Simulation summary

optB88-vdW//rev-vdW-DF2 predicts that CH3C adsorbed on Si-terminated tetragonal MoSi2(112) (lateral cell area: 1.24 nm²) (remark: not checked against measurements; the surface itself rearranges; lies above a mixture of thinner and denser layers in rev-vdW-DF2) has a mean formation energy per adsorbate at 8.1 per nm², against CH4(g) and H2(g) of 1.91 eV. optB88-vdW//rev-vdW-DF2 gives adsorbed layer of C atoms on Si-terminated C54-TiSi2(111) (lateral cell area: 1.36 nm²) (remark: not checked against measurements; lies above a mixture of thinner and denser layers in rev-vdW-DF2) a mean formation energy per adsorbate at 2.2 per nm², against CH4(g) and H2(g) of 1.53 eV.